First-principles data

Compound; Theory; Remark; Result
In0.75Ga0.25As0.1875P0.8125/GaAs heterojunction, coherently strained to (001)-oriented GaAs; HSE06 + SOC; -; "electron barrier from the first layer into the second 0.142 eV; hole barrier from the first layer into the second -0.215 eV; calculated first layer's gap 1.377 eV; calculated second layer's gap 1.304 eV"
CdSe(000-1) covered by NbB2; r2SCAN with HSE06 band edges; "this method failed a lab check: a barrier's change between two contacts on one III–V crystal; this method failed a lab check: a barrier's change between two nitrides or other such compounds on Si or Ge"; "electron barrier 0.12 eV; hole barrier 1.29 eV"
Fm-3m ThGe(100) with a P4/mmm TiAl(001) overlayer; r2SCAN+rVV10; -; "work of separation 2.88 J/m²; shortest distance across 2.62 Å; contact potential 0.76 eV"
crystalline Cr3Hf deposited on ZrO2, interfacial oxygen 7 nm⁻²; DFT (r2SCAN); "a learned potential made the glass; this method failed its lab check"; effective work function 3.543 eV
P63mc MgTe(11-20) with a Fdd2 Y3Ge5(010) overlayer; r2SCAN+rVV10; -; "shortest distance across 2.64 Å; interface dipole -0.95 eV"
amorphous Al0.8La0.2O1.5 on GaN; r2SCAN with hybrid band edges; a learned potential made the glass; hole barrier 1.233 eV
Fm-3m SnTe(100) with a Pm-3m LaPd3(100) overlayer; r2SCAN+rVV10; -; "shortest distance across 2.66 Å; interface dipole 0.73 eV"
monolayer MoSSe (S side down) on PdBi2; r2SCAN+rVV10 with HSE06 band edges; this method failed a lab check: a barrier's change between two contacts, against spectra; "electron barrier 0.187 eV; hole barrier 1.761 eV"